Simulation summary

[r2SCAN+rVV10] tetragonal NiSe (space group P4/nmm): maximum magnetic moment on an individual atom = 0.74 μB, saturation magnetisation μ_0M_s = 0.00 T, absolute spin polarisation at the Fermi level = 0.00 %, energy of the lowest non-ferromagnetic order relative to the ferromagnetic state = -19 meV per magnetic atom
[r²SCAN] orthorhombic Sc3Ge (space group Pbcm) (remark: the magnetic order is undecided): maximum magnetic moment on an individual atom = 0.22 μB, saturation magnetisation μ_0M_s = 0.00 T, absolute spin polarisation at the Fermi level = 0.00 %, energy of the lowest non-ferromagnetic order relative to the ferromagnetic state = -3.8 meV per magnetic atom
[r2SCAN+U+rVV10] orthorhombic AgFeO(SeO3) (space group Pbca): maximum magnetic moment on an individual atom = 3.87 μB, saturation magnetisation μ_0M_s = 0.00 T, energy of the lowest non-ferromagnetic order relative to the ferromagnetic state = -156 meV per magnetic atom
[r²SCAN] GeIr2O5 (space group Pmc21): maximum magnetic moment on an individual atom = 0.20 μB, saturation magnetisation μ_0M_s = 0.00 T, absolute spin polarisation at the Fermi level = 0.00 %, energy of the lowest non-ferromagnetic order relative to the ferromagnetic state = -9 meV per magnetic atom
[r²SCAN] trigonal ZrCo2Ag (space group P3) (remark: the magnetic order is undecided): maximum magnetic moment on an individual atom = 1.78 μB, saturation magnetisation μ_0M_s = 0.43 T, absolute spin polarisation at the Fermi level = 3 %, energy of the lowest non-ferromagnetic order relative to the ferromagnetic state = 0.0 meV per magnetic atom
[r²SCAN] monoclinic Cu3ZnO4 (space group Cm): maximum magnetic moment on an individual atom = 0.62 μB, saturation magnetisation μ_0M_s = 0.03 T, energy of the lowest non-ferromagnetic order relative to the ferromagnetic state = -53 meV per magnetic atom
[r2SCAN+U] triclinic NiMoO3 (space group P1): maximum magnetic moment on an individual atom = 1.67 μB, saturation magnetisation μ_0M_s = 0.00 T, energy of the lowest non-ferromagnetic order relative to the ferromagnetic state = -36 meV per magnetic atom
[r2SCAN+rVV10] trigonal ScMnInBi3 (space group P3m1): maximum magnetic moment on an individual atom = 4.13 μB, absolute spin polarisation at the Fermi level = 8 %
[r²SCAN] orthorhombic MnCo2B4 (space group Immm): maximum magnetic moment on an individual atom = 2.43 μB, saturation magnetisation μ_0M_s = 0.00 T, absolute spin polarisation at the Fermi level = 0.00 %, energy of the lowest non-ferromagnetic order relative to the ferromagnetic state = -84 meV per magnetic atom
[r²SCAN] orthorhombic Fe5Sn (space group Cmmm): maximum magnetic moment on an individual atom = 2.90 μB, saturation magnetisation μ_0M_s = 1.93 T, absolute spin polarisation at the Fermi level = 52 %, energy of the lowest non-ferromagnetic order relative to the ferromagnetic state = 105 meV per magnetic atom
[r²SCAN] orthorhombic ZnRh2O5 (space group Pmn21): maximum magnetic moment on an individual atom = 0.41 μB, saturation magnetisation μ_0M_s = 0.00 T, absolute spin polarisation at the Fermi level = 0.00 %, energy of the lowest non-ferromagnetic order relative to the ferromagnetic state = -4 meV per magnetic atom
[r²SCAN] monoclinic ZrMo2O5 (space group C2/c): maximum magnetic moment on an individual atom = 0.77 μB, saturation magnetisation μ_0M_s = 0.00 T, energy of the lowest non-ferromagnetic order relative to the ferromagnetic state = -29 meV per magnetic atom